- pristine α-Al2O3(0001), band of the antisymmetric Al-O stretch of O bonded to three Al and Hf (mixed with the symmetric Hf-O stretch of O bonded to three Al and Hf; Al-O stretch of O bonded to three Al and Hf; one mode per cell) at the reacting site after the step HfCl4 → HfCl3* + Cl*, cell area 1.4 nm²: PBEsol (remark: not checked against measurements; other bonds also changed, which the equation doesn't show; the product may have lower forms; rough, from few k-points) IR intensity per cell summed over both in-plane directions 100 km/mol
- β-Si3N4(0001) with 6.0 NH2 and 6.0 NH per nm², band of the scissor of NH2 bonded to Hf and Si (3 modes per cell) at the reacting site after the step N-H* + HfI4 → N-HfI3* + HI, 1.5 nm² cell: rev-vdW-DF2 (remark: not checked against measurements; the product may have lower forms) per-cell infrared absorption intensity for light polarized normal to the surface 6.2 km/mol
- α-cristobalite SiO2(101) with a single-silanol density of 4.9 nm⁻², band of the wag of CH2 bonded to C and N (2 modes per cell) at the reacting site after the step O-H* + SiMe3(NC4H8) → O-SiMe2(NC4H8)* + CH4, cell area 1.6 nm²: r2SCAN+rVV10 (remark: not checked against measurements; the product may have lower forms) per-cell infrared absorption intensity for light polarized normal to the surface 2.2 km/mol
- otherwise H-passivated Si(001)-(2×1) surface, band of the antisymmetric C-H stretch of CH3 bonded to Si (2 modes per cell) at the reacting site after the step SiH3CH3(g) → SiH3* + CH3* (at the two atoms of one dimer (bare Si and bare Ge)), cell area 2.4 nm²: r2SCAN+rVV10 (remark: not checked against measurements; the product may have lower forms) per-cell infrared absorption intensity for light polarized normal to the surface 0.1 km/mol
- Ru(0001), with a quarter layer of O in hcp hollows (2×2), band of the C-H stretch of CH bonded to two C and Pt (4 modes per cell) at the reacting site after the step Pt(MeCp)Me3 → C9H15Pt* + H* (Pt(MeCp)Me3 dissociates at a C-H bond of the ring's methyl), 1.0 nm² cell: rev-vdW-DF2 (remark: not checked against measurements; the product may have lower forms) per-cell infrared absorption intensity for light polarized normal to the surface 0.2 km/mol
- hydroxylated monoclinic HfO2(-111) with terminal and bridging OH densities of 2.3 and 2.3 nm⁻² respectively, band of the skeletal bend at C bonded to C and two O (mixed with the skeletal bend at C bonded to C and three F; one mode per cell) at the reacting site after the step OH* + CF3COOH → O2CCF3* + H2O, cell area 1.3 nm²: rev-vdW-DF2 (remark: not checked against measurements; the product may have lower forms) per-cell infrared absorption intensity for light polarized normal to the surface 1.2 km/mol
- H-terminated Ge(100)-(2×1) (one H per dimer atom), band of the bend of GeH bonded to three Ge (6 modes per cell) at the reacting site after the step Ge-H* + Hf(NMe2)4 → Ge-Hf(NMe2)3* + HNMe2, cell area 1.3 nm²: r2SCAN+rVV10 (remark: not checked against measurements; the product may have lower forms) per-cell infrared absorption intensity for light polarized normal to the surface 0.9 km/mol
- clean Ir(111), band of the twist of NH2 bonded to two Ir (the lower in wavenumber of 2 such; one mode per cell) at the reacting site after the step N2H4 → NH2* + NH2* (N2H4 dissociates at its N-N bond), cell area 1.0 nm²: rev-vdW-DF2 (remark: not checked against measurements; the product may have lower forms) per-cell infrared absorption intensity for light polarized normal to the surface 0.0 km/mol
- bare GaN(10-10), band of the Ga-N stretch of N bonded to two C and Ga (mixed with the antisymmetric Ga-N stretch of N bonded to three Ga and Si; one mode per cell) at the reacting site after the step SiMe3(NMe2) → SiMe3* + NMe2*, 1.0 nm² cell: rev-vdW-DF2 (remark: not checked against measurements; the product may have lower forms) per-cell infrared absorption intensity for light polarized normal to the surface 0.7 km/mol
- clean Mo(110), band of the umbrella of CH3 bonded to Ga (one mode per cell) at the reacting site after the step GaMe3 → GaMe2* + Me*, cell area 1.1 nm²: r2SCAN+rVV10 (remark: not checked against measurements; the product may have lower forms) per-cell infrared absorption intensity for light polarized normal to the surface 0.0 km/mol
- a-InGaZnO4 (6.9 OH/nm²), band of the O-H stretch of hydrogen-bonded OH bonded to Al, Ga and In (one mode per cell) at the reacting site after the step O-H* + O-AlMe2* → (O)2AlMe* + CH4 (earlier: AlMe3 monomer binds at O-H and loses Me as CH4), cell area 1.2 nm²: r2SCAN+rVV10 (remark: not checked against measurements; one small patch, and a learned potential made the glass; noisy force constants; the product may have lower forms) per-cell infrared absorption intensity for light polarized normal to the surface 0.0 km/mol